DFT results

CH₃C(CH₂)CH₃ adsorbed on the Mo(110) surface by r2SCAN+rVV10//rev-vdW-DF2 (remark: the same calculation in rev-vdW-DF2 missed its lab check on binding energies) → harmonic free energy of adsorption at 10 Pa (200 °C) -0.55 eV, harmonic free energy of adsorption at 10 Pa (300 °C) -0.28 eV, harmonic free energy of adsorption at 10 Pa (400 °C) 0.00 eV